an N vacancy with added 2 H near the interface of Al2O3 on Al0.25Ga0.75N(0001), 1.5 Å into the Al0.25Ga0.75N from interface 1, the Ga face, (0001), of Al0.25Ga0.75N against Al2O3
functional: TASK
remark: one site in one model; its depth differs with its charge; the same calculation in HSE06 missed its lab check
E<sub>t</sub> − E<sub>v</sub> (+3/+1), Al<sub>0.25</sub>Ga<sub>0.75</sub>N: 1.53 eV

reaction H2* → 2 H* on Co/Si-terminated CoSi(100) precovered with 13.7 Si per nm², A = 1.17 nm²
functional: optB88-vdW//rev-vdW-DF2
remark: not checked against measurements
reaction energy for separately adsorbed reactants and products: -0.97 eV

gaseous Mo(EtCp)2H, name: bis(ethylcyclopentadienyl)hydridomolybdenum
functional: binary-encounter-Bethe (BEB) theory on G0W0 levels//ωB97X-D3(BJ)
remark: not checked against measurements
peak electron-impact total ionization cross section (TICS): 44.6 Å²
electron energy at the ionization cross section maximum: 68 eV

diamond (C), S<sub>C</sub>, μ<sub>tot</sub>(q = +1) = 1 μB, μ<sub>tot</sub>(q = 0) = 0 μB
functional: HISS
remark: such values missed their lab check
emission linewidth at 0 K for hole capture by the 0 charge state: 0.40 eV

W_Zn + H near the interface of amorphous HfO<sub>2</sub> on amorphous InGaZn<sub>4</sub>O<sub>7</sub>, 2.7 angstroms inside the InGaZn<sub>4</sub>O<sub>7</sub> (amorphous) from interface 1
functional: HISS
remark: one site in one model; the glass itself may hold the carrier; includes a wider rearrangement of the stack; an unsure charge correction; its depth differs with its charge; not checked against measurements
thermodynamic charge-state transition energy (+5/+4) measured from the valence band top of amorphous InGaZn<sub>4</sub>O<sub>7</sub>: 2.75 eV
thermodynamic charge-state transition energy (+4/+2) measured from the valence band top of amorphous InGaZn<sub>4</sub>O<sub>7</sub>: 3.04 eV

α-Al<sub>2</sub>O<sub>3</sub> (R-3c, rhombohedral), C<sub>O</sub>–Zn<sub>Al</sub>, ground-state configuration in each charge state
functional: r²SCAN
remark: not checked against measurements
relaxation volume in charge state +2 with the Fermi level at the valence band maximum: 11.0 Å³
ΔV<sub>rel</sub> (q = +2, E<sub>F</sub> = E<sub>C</sub>): 26.9 Å³

OH-terminated α-cristobalite SiO<sub>2</sub>(101) bearing 4.9 single Si–OH groups per square nanometer, C atom (in C8H19HfN2O2; bonded to 3 H and C; C-C 1.49 Å) of the adsorbed product of the step O-Hf(NEtMe)3* + AcOH → O-Hf(NEtMe)2(OAc)* + HNEtMe (earlier: Hf(NEtMe)4 binds at O-H and loses NEtMe as HNEtMe), adsorbed at an areal density of 0.61/nm²
functional: HSE06 ΔSCF on r2SCAN+rVV10 geometries
remark: its lab check passed, but had no case like this; the product may have lower forms
BE(C 1s) relative to E<sub>vac</sub> of the surface prior to adsorption (single-line experimental calibration): 291.18 eV

zircon (ZrSiO<sub>4</sub>), Mn<sub>i</sub> diffusion, path: the lowest for long-range travel along one line, charge +3
functional: r²SCAN
remark: not checked against measurements
activation barrier for hopping: 0.70 eV
migration volume (positive if pressure raises the barrier): 0.8 Å³

Mg at the Ir(111)/bcc Ta(110) coincidence interface, area per solute 0.77 nm², surface cell ratio 6:5, relative rotation 19.5°, residual Ta strain 0.8% / -1.3%
functional: GGA-PBEsol
remark: the same calculation in r2SCAN missed its lab check; an idealized interface, with no sites tried inside the Ta; the conductor would break within itself first
effect of solute on work of separation, per solute atom, Rice-Wang (positive = cohesion-enhancing, negative = embrittling), Ir-side fracture surface carrying the solute: -0.80 eV

reaction Al(EtCp)(CH3)2* → Al(CH3)2* + (EtCp)* on Al/Co-terminated CoAl(110)
functional: rev-vdW-DF2
remark: this method missed its lab check; an adsorbate's ring lies on the surface, and has nearly left its metal; only an estimate, as no saddle converged
activation barrier relative to the adsorbed reactant: 0.26 eV

amorphous In-Ga oxide (In:Ga = 1:2), Ga atom (bonded to 5 O at 1.84 to 2.22 Å), defect-free, quenched sample 4
functional: LAK on r2SCAN geometries
remark: such values missed their lab check; a learned potential made the glass
⁷¹Ga quadrupole coupling constant (C_Q): -17.7 MHz

unmodified ruthenium (0001), ordered monolayer of the thiol C6HF5S (R-SH → RS* + ½ H2, R = pentafluorophenyl), 3.17 molecules/nm², 2 per cell
functional: r2SCAN+rVV10 on rev-vdW-DF2 geometries
remark: not checked against measurements; a ring has leant over, and binds through its carbons
grafting energy per molecule from the vapour onto the ungrafted surface (favourable when negative): -2.92 eV